We ran B3LYP on clausthalite (PbSe) and found that its calculated electronic band gap is 1.47 eV. When it is measured, the band gap is 0.27 eV (halite).